Calculated properties

Within r2SCAN+SOC, a sheet of NbMo4SSe9 is found to have a density of states within about 0.4 eV of the Fermi level of 0.380 states/eV per atom.
the (010) orthorhombic ZrCoSi surface in Pnma, orthorhombic (5.7-Å-thick slab) was studied in SG4, where its density of states within about 0.2 eV of the Fermi level equals 0.789 states/eV per atom.
NdBiSbO4I in I4/mmm was studied in DFT (PBEsol), where its density of states within about 0.4 eV of the Fermi level equals 0.603 states/eV per atom, its spin polarisation near the Fermi level equals 98.22 %, its largest spin moment on one atom equals 2.805 μB and its energy of mixing from NdBi2O4I and NdSb2O4I in the P4/mmm structure equals -14.66 meV/atom.
tetragonal TaPd₅Zn₄ in P4/mmm, tetragonal was studied in vdW-DF2 (remark: doubtful: it includes the strain energy of another functional's geometry), where its formation energy equals -0.3 eV per atom.
Ni substituting for Pd (site 2 of 3) in Hf4RhPd3 in Pm (1 in 12) was studied in r2SCAN+rVV10, where its density of states within about 0.4 eV of the Fermi level equals 0.711 states/eV per atom.
A neutral O interstitial in TaRh in P4/nmm (32-atom cell) was studied in vdW-DF3-opt1, where its density of states within about 0.4 eV of the Fermi level equals 0.804 states/eV per atom.
the (110) tetragonal In₂SnSe surface in I4̄2d, tetragonal (9.0-Å-thick slab) was studied in DFT-LDA (remark: doubtful: it includes the strain energy of another functional's geometry), where its surface energy equals 0.5 J/m².
the (100) tetragonal PdPb₂ surface in I4/mcm, tetragonal (10.3-Å-thick slab) was studied in MACE-MPA-0 (machine-learned potential), where its surface energy equals 0.5 J/m².
the (101̄0) rhombohedral PtNi₃ surface in R3̄m, rhombohedral (4.5-Å-thick slab) was studied in DFT-LDA, where its magnetic moment equals 0.6 μB per atom.
the (100) tetragonal Sn₄PSe₃ surface in I4/mmm, tetragonal (5.8-Å-thick slab) was studied in DFT (PBEsol), where its surface energy equals 0.2 J/m².
Ti substituting for Mg in MgAl2O4 spinel in Fd-3m (1 in 8) was studied in DFT (PBEsol), where its substitution energy equals 3.0 eV.
A neutral Cl vacancy in ZrBr2Cl in Amm2 (32-atom cell) was studied in r2SCAN+D3(BJ), where its mean outward shift of the defect site's first shell of neighbours equals 0.204 Å and its largest shift of a host atom equals 0.218 Å.
A sheet of TaWS3Se in Pm (2 layers) was studied in HSE12+SOC, where its calculated band gap equals 0.0 eV.
Neutral H at an interstitial site in tetragonal AgIn₄AlSe₈ in P4̄2m, tetragonal (28-atom host supercell, chemical potentials taken from the elemental phases) was studied in PBEsol+D3 (remark: doubtful: it includes the strain energy of another functional's geometry), where its formation energy equals 0.6 eV.
Within r2SCAN meta-GGA, the (110) orthorhombic Sr₂Au₂Bi surface in Cmmm, orthorhombic (4.5-Å-thick slab) is found to have a mean distance to the nearest neighbour of 3.188 Å, a distance between the film's outermost nuclei of 2.786 Å and a shortest distance between two atoms of 3.145 Å.
A Ge substitutional on Si in tetragonal NaAlSi in P4/nmm, tetragonal (1 out of 8) was studied in BLYP, where its density of states within about 0.4 eV of the Fermi level equals 0.137 states/eV per atom.
Within HSE06 hybrid DFT, a Te substitutional on S (next to 1 Cd and 3 Mg) in triclinic Mg₃Cd₄S₄Se₃ in P1, triclinic (1 out of 8) is found to have a calculated widest gap near the Fermi level of 2.443 eV and a calculated gap between filled and empty levels of 2.443 eV.
Within r2SCAN meta-GGA, the (101) tetragonal Ca₅Ag₄Zn surface in P4/mmm, tetragonal (14.3-Å-thick slab) is found to have a work function of 3.2 eV.
Within DFT (PBEsol), the (112̄0) rhombohedral HgGa₄Sb₄Te surface in R3m, rhombohedral (6.5-Å-thick slab) is found to have a surface energy of 0.5 J/m².
Within HSE06 hybrid DFT, the (010) monoclinic Mg₃ZnO₄ surface in Cm, monoclinic (4.9-Å-thick slab) is found to have an electron affinity of 2.4 eV.
Within SG4, an In substitutional on Ga in tetragonal Mg₅GaSn in P4/mmm, tetragonal (1 out of 8) is found to have a substitution energy of 0.4 eV.
The (001) surface of alpha-cristobalite GeO2 in P41212 (10.8 Å film) was studied in r2SCAN meta-GGA, where its electron affinity equals 5.6 eV.
Within DFT (PBEsol), the (100) tetragonal PdTi₂Ge₂ surface in P4/mbm, tetragonal (9.6-Å-thick slab) is found to have a work function of 3.8 eV.
Within HSE06 hybrid DFT, the (101̄0) rhombohedral W₅Mo₃ surface in R32, rhombohedral (8.2-Å-thick slab) is found to have a calculated band gap of 0.0 eV.
monoclinic SbAsSSe₂ in Cm, monoclinic was studied in LDA (VWN) (remark: doubtful: it includes the strain energy of another functional's geometry), where its energy of mixing from Sb2SSe2 and As2SSe2 in the R-3m structure equals 17.85 meV/atom.
Within DFT (PBEsol), the (100) monoclinic CaInO₂Cl surface in C2/m, monoclinic (5.4-Å-thick slab) is found to have an ionization energy of 6.6 eV.
A 2D sheet of hexagonal germanium(II) sulfide in P6₃mc, hexagonal (2 monolayers) was studied in rev-vdW-DF2, where its cleavage energy equals 0.4 J/m².
Within rVV10, monoclinic Al₄Se₃S₃ in Cm, monoclinic is found to have a formation energy of -1.0 eV per atom.
A thin film exposing the (101) face of ScAgAs₂ (~11 Å thick, indexed on the ordered crystal's axes, outermost Ag replaced by Pd) was studied in DFT-LDA, where its density of states within about 0.2 eV of the Fermi level equals 0.448 states/eV per atom.
Within vdW-DF3-opt2, an Au substitutional on Sb in famatinite (Cu₃SbS₄) (1 out of 4) (remark: doubtful: it includes the strain energy of another functional's geometry) is found to have a substitution energy of 0.9 eV.
Within PBEsol+SOC, a Ni substitutional on Li (site 2 of 2) in monoclinic Li₃AlGa₂O₆ in C2/m, monoclinic (1 out of 12) is found to have a net spin moment of the cell of 0.997 μB, a largest spin moment on one atom of 0.896 μB and a largest orbital moment on one atom, in size of 0.068 μB.
cubic Ca₃SnSe₄ in Pm3̄m, cubic was studied in r2SCAN meta-GGA, where its formation energy equals -1.8 eV per atom.